Formula, Case, Theory, Remark, ΔE_r for forming the adsorbed products from the non-interacting reactants [eV]
"SiO2(101) (α-cristobalite, 4.9 Si-H/nm²)", "reaction BuSH → SBu* + H* (by S-H scission, opening one of the surface's Si-O bonds; BuSH = butanethiol), surface cell area 1.63 nm²", rev-vdW-DF2//r2SCAN+rVV10, not checked against measurements, 0.95